Task: estimate the r²SCAN result for a (101)-oriented Ga2Co3Fe surface (space group P4/mmm) (thickness t = 8.1 Å) (remark: doubtful).
Answer: spin polarisation near the Fermi level -11.40 %